DFT results

Within DFT-PBEsol, In2ZrI6 in R-3 (remark: doubtful: it includes the strain energy of another functional's geometry) is found to have an energy of formation of -0.93 eV/atom.